BLYP gives Au2SnBi [P-6m2] a density of states within about 0.2 eV of the Fermi level of 0.457 states/eV per atom. vdW-DF3-opt2 gives the (010) surface of Zr2TiN [Immm] (8.1 Å film) a density of states within about 0.2 eV of the Fermi level of 0.938 states/eV per atom.